{"formula": "zinc-blende AlSb(110) with a rock-salt NdSb(100) overlayer", "xc": "r2SCAN+rVV10", "remark": "this method failed a lab check: work of separation", "work of separation per unit area [J m-2]": 0.558}
{"formula": "orthorhombic SiS2(100) with a trigonal HfSe2(0001) overlayer", "xc": "r2SCAN+rVV10", "work of separation per unit area [J m-2]": 0.132, "d_min (film–substrate) [angstrom]": 3.55, "interface dipole [eV]": 0.0839}
{"formula": "tetragonal CuInSe2(110) with a cubic InAs(110) overlayer", "xc": "r2SCAN+rVV10", "work of separation per unit area [J m-2]": 1.21, "d_min (film–substrate) [angstrom]": 2.34, "interface dipole [eV]": -0.237}
{"formula": "trigonal CaCd2P2(0001)/rhombohedral Ca2AsI(0001) stack", "xc": "r2SCAN+rVV10 with HSE06 band edges", "valence band offset E_v(CaCd2P2) − E_v(Ca2AsI) [eV]": 1.11, "conduction band offset E_c(CaCd2P2) − E_c(Ca2AsI) [eV]": 0.626}
{"formula": "R-3c IrF3(10-11) on Fm-3m SrTe(100)", "xc": "r2SCAN+rVV10 with HSE06 band edges", "valence band offset E_v(IrF3) − E_v(SrTe) [eV]": -1.22, "conduction band offset E_c(IrF3) − E_c(SrTe) [eV]": -0.190}
{"formula": "I4/mcm Ta5Si3(101) on P3121 AlPO4(10-10)", "xc": "r2SCAN+rVV10", "d_min (film–substrate) [angstrom]": 1.96}
{"formula": "hexagonal Si3N4(10-10)/perovskite YCrO3(001) stack", "xc": "r2SCAN+rVV10 with HSE06 band edges", "valence band offset E_v(Si3N4) − E_v(YCrO3) [eV]": 1.41, "conduction band offset E_c(Si3N4) − E_c(YCrO3) [eV]": 2.77}
{"formula": "Si0.96875Ge0.03125/Si0.875Ge0.125 on Si0.5Ge0.5(110)", "xc": "HSE06 + SOC", "conduction band offset E_c(Si0.875Ge0.125) − E_c(Si0.96875Ge0.03125) [eV]": 0.0485, "valence band offset E_v(Si0.96875Ge0.03125) − E_v(Si0.875Ge0.125) [eV]": -0.0469, "calculated band gap of Si0.96875Ge0.03125 [eV]": 0.977, "calculated band gap of Si0.875Ge0.125 [eV]": 0.979}
{"formula": "monoclinic BiVO4(110) with an orthorhombic K2Se3(110) overlayer", "xc": "r2SCAN+rVV10", "work of separation per unit area [J m-2]": 0.444, "d_min (film–substrate) [angstrom]": 2.62, "interface dipole [eV]": -0.435}
{"formula": "Pnma PtGe(011) on P63mc BeO(10-10)", "xc": "r2SCAN+rVV10 with HSE06 band edges", "remark": "this method failed a lab check: a barrier's change between two metals on one substrate", "electron Schottky barrier [eV]": 5.25, "hole Schottky barrier [eV]": 4.34}
{"formula": "rhombohedral LiRhO2(10-14)/tetragonal SnO2(101) stack", "xc": "r2SCAN+rVV10 with HSE06 band edges", "valence band offset E_v(LiRhO2) − E_v(SnO2) [eV]": 1.47, "conduction band offset E_c(LiRhO2) − E_c(SnO2) [eV]": 2.00}
{"formula": "orthorhombic NiGe(001)/hexagonal MoSe2(0001) contact", "xc": "r2SCAN+rVV10 with HSE06 band edges", "remark": "this method failed a lab check: a barrier's change between two metals on one substrate", "electron Schottky barrier [eV]": 0.426, "hole Schottky barrier [eV]": 0.975}
{"formula": "orthorhombic CsCuO(110) with a β-NaN3(11-20) overlayer", "xc": "r2SCAN+rVV10", "work of separation per unit area [J m-2]": 0.254, "d_min (film–substrate) [angstrom]": 2.26, "interface dipole [eV]": 1.25}
{"formula": "fcc Cu(100)/orthorhombic BiVO4(010) contact", "xc": "r2SCAN+rVV10 with HSE06 band edges", "remark": "this method failed a lab check: a barrier's change between two metals on one substrate", "electron Schottky barrier [eV]": 0.373, "hole Schottky barrier [eV]": 3.18}
{"formula": "orthorhombic SnS(100) with an orthorhombic W2C(010) overlayer", "xc": "r2SCAN+rVV10", "remark": "this method failed a lab check: work of separation", "work of separation per unit area [J m-2]": 1.86}
{"formula": "zinc-blende BeTe(110)/tetragonal Ba2SnO4(001) stack, fit 2", "xc": "r2SCAN+rVV10 with HSE06 band edges", "valence band offset E_v(BeTe) − E_v(Ba2SnO4) [eV]": -0.421, "conduction band offset E_c(BeTe) − E_c(Ba2SnO4) [eV]": -2.46}
{"formula": "rhombohedral Ba2BiSbO6(01-12) with a TaN(10-10) [P-6m2] overlayer, fit 3", "xc": "r2SCAN+rVV10", "d_min (film–substrate) [angstrom]": 1.95}
{"formula": "cubic AlAs(110) with a cubic TaC(100) overlayer", "xc": "r2SCAN+rVV10", "d_min (film–substrate) [angstrom]": 2.22, "interface dipole [eV]": -1.09}
{"formula": "a-Al2O3 with a La3Ta metal gate", "xc": "DFT (r2SCAN)", "remark": "a learned potential made the glass; this method failed a lab check: effective work function on HfO₂", "gate electrode EWF [eV]": 3.44}
{"formula": "R-3m RbTbS2(0001) on Fm-3m NaH(100)", "xc": "r2SCAN+rVV10 with HSE06 band edges", "remark": "4f levels left out", "valence band offset E_v(RbTbS2) − E_v(NaH) [eV]": 2.25, "conduction band offset E_c(RbTbS2) − E_c(NaH) [eV]": 0.482}
{"formula": "zinc-blende ZnS", "xc": "DFT (r2SCAN)", "net spin moment [Bohr magnetons per atom]": 0.00}
{"formula": "chalcopyrite SnMgP2", "xc": "DFT (r2SCAN)", "density ρ [g/cm^3]": 3.40, "energy above the lowest-energy combination of other phases [meV per atom]": -10, "cohesive energy [eV/atom]": 3.35}
{"formula": "cubic Si(100) with a hexagonal CuAlO2(10-10) overlayer, fit 2", "xc": "r2SCAN+rVV10", "work of separation per unit area [J m-2]": 1.34, "d_min (film–substrate) [angstrom]": 1.71, "interface dipole [eV]": -0.551}
{"formula": "rhombohedral MgTiO3(01-12) with a triclinic HfZrO4(001) [baddeleyite (001)] overlayer", "xc": "r2SCAN+rVV10", "work of separation per unit area [J m-2]": 2.61, "d_min (film–substrate) [angstrom]": 1.89, "interface dipole [eV]": 0.228}